Computed values

NaGa(NH2)4 in P21/c by r2SCAN+rVV10 -> K/μ 2.29, P-wave velocity V_P 3.18 km/s, transverse elastic wave velocity v_t 1.67 km/s, Debye velocity 1.87 km/s, Debye temperature T_D 262 K, minimum lattice thermal conductivity κ_min 0.81 W m-1 K-1
CaSb4Te7 in P-3m1 by r2SCAN+rVV10 -> K/μ 1.57, P-wave velocity V_P 3.14 km/s, transverse elastic wave velocity v_t 1.84 km/s, Debye velocity 2.04 km/s, Debye temperature T_D 190 K, minimum lattice thermal conductivity κ_min 0.37 W m-1 K-1
Ba2FeNbO6 in Fm-3m by r2SCAN+U -> K/μ 1.76, P-wave velocity V_P 6.71 km/s, transverse elastic wave velocity v_t 3.81 km/s, Debye velocity 4.24 km/s, Debye temperature T_D 532 K, minimum lattice thermal conductivity κ_min 1.4 W m-1 K-1
Ca3Au4In7 in C2/m by r2SCAN meta-GGA (remark: metallic, and in good metals electrons carry most of the heat) -> K/μ 2.70, P-wave velocity V_P 3.40 km/s, transverse elastic wave velocity v_t 1.69 km/s, Debye velocity 1.90 km/s, Debye temperature T_D 197 K, minimum lattice thermal conductivity κ_min 0.46 W m-1 K-1
ScNiRhPt in Pmmm by r2SCAN meta-GGA (remark: metallic, and in good metals electrons carry most of the heat) -> K/μ 2.14, P-wave velocity V_P 5.16 km/s, transverse elastic wave velocity v_t 2.77 km/s, Debye velocity 3.09 km/s, Debye temperature T_D 378 K, minimum lattice thermal conductivity κ_min 1.0 W m-1 K-1
Y2W3Si4 in P21/c by r2SCAN meta-GGA (remark: metallic, and in good metals electrons carry most of the heat) -> K/μ 1.61, P-wave velocity V_P 5.88 km/s, transverse elastic wave velocity v_t 3.43 km/s, Debye velocity 3.80 km/s, Debye temperature T_D 443 K, minimum lattice thermal conductivity κ_min 1.1 W m-1 K-1
Ca2B8O13(OH)2 in P-1 by r2SCAN meta-GGA -> K/μ 1.71, P-wave velocity V_P 6.52 km/s, transverse elastic wave velocity v_t 3.74 km/s, Debye velocity 4.16 km/s, Debye temperature T_D 579 K, minimum lattice thermal conductivity κ_min 1.7 W m-1 K-1
Cu6MgO8 in Fm-3m by r2SCAN meta-GGA (remark: metallic, and in good metals electrons carry most of the heat) -> K/μ 3.76, P-wave velocity V_P 6.43 km/s, transverse elastic wave velocity v_t 2.85 km/s, Debye velocity 3.22 km/s, Debye temperature T_D 417 K, minimum lattice thermal conductivity κ_min 1.3 W m-1 K-1
MgZr3Co8 in R3m by r2SCAN meta-GGA (remark: metallic, and in good metals electrons carry most of the heat) -> K/μ 3.82, P-wave velocity V_P 5.11 km/s, transverse elastic wave velocity v_t 2.25 km/s, Debye velocity 2.54 km/s, Debye temperature T_D 317 K, minimum lattice thermal conductivity κ_min 0.94 W m-1 K-1
ScNi2RhB in P4/mmm by r2SCAN meta-GGA (remark: metallic, and in good metals electrons carry most of the heat) -> K/μ 5.03, P-wave velocity V_P 5.64 km/s, transverse elastic wave velocity v_t 2.24 km/s, Debye velocity 2.53 km/s, Debye temperature T_D 326 K, minimum lattice thermal conductivity κ_min 1.1 W m-1 K-1
ScZr4 in Imma by r2SCAN meta-GGA (remark: metallic, and in good metals electrons carry most of the heat) -> K/μ 1.89, P-wave velocity V_P 5.01 km/s, transverse elastic wave velocity v_t 2.79 km/s, Debye velocity 3.11 km/s, Debye temperature T_D 323 K, minimum lattice thermal conductivity κ_min 0.72 W m-1 K-1
Ru2CrSn in Fm-3m by r2SCAN meta-GGA -> K/μ 1.72, P-wave velocity V_P 6.12 km/s, transverse elastic wave velocity v_t 3.51 km/s, Debye velocity 3.90 km/s, Debye temperature T_D 472 K, minimum lattice thermal conductivity κ_min 1.2 W m-1 K-1